According to r²SCAN+rVV10, a single W adatom on Pt(111) under 1.5% of biaxial compression has a d<sub>TS</sub>(ad–Pt), shortest, lowest-barrier hop of 2.31 Å, a h<sub>TS</sub> of the easiest hop (zero at the clean surface's outermost atom) of 1.61 Å, a Bader charge in the transition state (TS) of the easiest hop of 1.09 e and an unsigned Hirshfeld spin moment of the adatom in the transition state for the easiest hop of 0.56 μB.